Simulation summary

When TiCpCl3 adsorbed on Al-terminated γ-TiAl(110) precovered with 7.3 CH3 per nm² (supercell area of 1.37 nm²) is calculated with rev-vdW-DF2 (remark: the surface itself rearranges; the layer rearranges into a lower form than its reference), the net Bader charge of the adsorbate is -0.72 e, the adsorbate-induced work function change is -0.44 eV and the harmonic ν$_{max}$ of the adsorbate is 3162 cm-1.
When the gas-phase dissociative ionization e⁻ + CoCp(CO)(NCMe) → CoCp(NCMe) + CO⁺ + 2 e⁻ (NCMe: acetonitrile) is calculated with ωB97M-V//ωB97X-D3(BJ) (remark: not checked against measurements; the double hybrid and the other functionals disagree; a ground state's spin is unsure), the thermochemical threshold at 0 K is 14.96 eV.
When a vanadium atom occupying an Al lattice site in tetragonal ordered AlSb$_{0.5}$As$_{0.5}$ (P-4m2, #115) (ordered alloy) is calculated with r2SCAN+rVV10, the Q$_{Bader}$(V), q = 0 is 1.14 e and the Q$_{Bader}$(V), q = -1 is 1.02 e.
We ran rev-vdW-DF2 with HSE06 band edges on O in an interstitial position in tetragonal ordered In$_{0.5}$Al$_{0.5}$P (P-4m2, #115) (μ$_{i}$ = μ$_{i}$(pure element) for every species) (remark: a lower state may be missing; not checked against measurements) and found that its defect formation energy at mid-gap is -2.11 eV and its equilibrium charge state for a mid-gap Fermi level is 0.00 e.
We ran PBEsol on HSE06 geometries on a regular Si-Si bond with added O (charge 0; 0.9 Å into the Si from the interface; nearest its centre are O at 0.3 Å, Si at 1.6 Å and Si at 1.6 Å) in a stack of Si$_{4}$O$_{5}$N$_{2}$-covered Si(001) (remark: atoms' shifts narrowly missed their lab check; one small model of the interface) and found that its mean defect-induced chemical shift of the silicon 2p binding energy (initial state, 2 atoms at 1.6 Å from the defect centre) is 0.13 eV, its initial-state contribution to the defect-induced O 1s binding-energy shift ΔE$_{B}$ of an individual atom 2.7 Å from the defect center (algebraically lower of 2 distinct shifts at that distance) is -0.15 eV, its defect-induced O 1s XPS binding energy shift in the initial-state approximation for the one atom of the higher-valued of 2 types located 2.7 Å from the center of the defect is -0.01 eV, its initial-state Si 2p binding energy shift due to the defect, for a single atom 3.0 Å from the defect centre is -0.10 eV, its mean defect-induced chemical shift of the silicon 2p binding energy (initial state, 2 atoms at 3.1 Å from the defect centre) is -0.08 eV and its initial-state Si 2p binding energy shift due to the defect, for a single atom 3.2 Å from the defect centre is -0.04 eV.
We ran CCSD(T)//ωB97X-D3(BJ) on the gas-phase dissociative ionization e⁻ + ZnMe(iBu) → Zn(iBu)⁺ + CH3 + 2 e⁻ (remark: not checked against measurements) and found that its thermochemical threshold at 0 K is 9.89 eV.
We ran r2SCAN on Be on Al's site in α-Al2O3 (R-3c) (charge 0, C1 but nearly C3 symmetry, local vibrational mode: the only one) (remark: may lie within the host's longitudinal optical band) and found that its proportion of the vibrational mode's kinetic energy localised on the beryllium of the defect is 0.51, its modal KE fraction (O neighbour, 1.59 Å from defect Be) is 0.13, its kinetic energy distribution (KED) fraction for the more strongly contributing of 2 O atoms located 1.61 Å from the defect Be is 0.04, its fractional contribution to the mode's kinetic energy from the smaller contributor of 2 oxygen atoms 1.61 Å from the defect's beryllium is 0.03 and its angle of the mode eigenvector to the crystallographic c axis at the defect's beryllium atom is 87 degrees.
We ran r2SCAN+rVV10 on Sr-substituted polar orthorhombic Hf$_{0.5}$Zr$_{0.5}$O$_{2}$ with Sr on 6.25% of cation sites and 3.12% of the O sites vacant to compensate it ((111) film, ε$_{xx}$ = ε$_{yy}$ = +2%, single SQS cell (Hf$_{15}$Zr$_{15}$Sr$_{2}$O$_{62}$)) and found that its mean q$_{B}$(Hf) is 2.73 e.
When Pca2₁ HfO$_{2}$ with 6.25% La on cation sites and compensating vacancies on 1.56% of O sites, dopants filling adjacent cation planes perpendicular to the b axis in turn (Hf$_{30}$La$_{2}$O$_{63}$ cell at its equilibrium lattice parameters) is calculated with r2SCAN+rVV10, the average volume per cation is 33.78 Å3 and the average anion off-centering along the polar direction, relative to the fluorite sites is 0.277 Å.
When the gas-phase protolysis SiCl4 + CH3CH2OH → SiCl3OCH2CH3 + HCl is calculated with r2SCAN-D4//ωB97X-D3(BJ) (remark: the same calculation in ωB97M-V missed its lab check on activation energies; part of the path wasn't followed, so the barrier may be higher), the activation enthalpy ΔH‡ at 298 K for the singlet pathway from isolated reactants is 50.9 kJ mol⁻¹.
When an O atom (neighbours Ga at 1.83 Å (which has 4 O), Zn at 2.03 Å (4 O), In at 2.17 Å (5 O)) in amorphous InGaZnO4 of low density (4.75 g/cm³) (defect-free, quenched sample 7, 1 eV broadening, energy scale calibrated to ZnO's measured peak) is calculated with LAK with a full core hole on r2SCAN geometries (remark: not checked against measurements; a learned potential made the glass), the height of the only peak in the O K-edge absorption cross-section is 1.08 Mb.
We ran LAK on r2SCAN geometries on α-Ga2O3 (R-3c) with Ce on 6.25% of the Ga sites (2.6×10²¹ cm⁻³) (periodic array of neutral dopants, at the undoped r2SCAN lattice, no spin-orbit coupling) (remark: the same calculation in HSE06 missed its lab check; dopant states pin the Fermi level, so the carrier count is an estimate) and found that its optical effective mass for the same electron doping modeled by a rigid Fermi-level shift in the undoped host is 0.285 m_e and its unscreened plasma frequency ħω_p (rigid-band model of the undoped host, same electron density) is 0.501 eV.